| Crystal | Theory | Square root of the Fermi-surface average of v_F² [10⁵ m/s] | Plasma frequency along the a axis [eV] | Plasma frequency along the b axis [eV] | Plasma frequency ω_p along c [eV] |
|---|---|---|---|---|---|
| epsilon1-copper germanide | DFT-r2SCAN | 9.19 | 6.76 | 7.64 | 6.21 |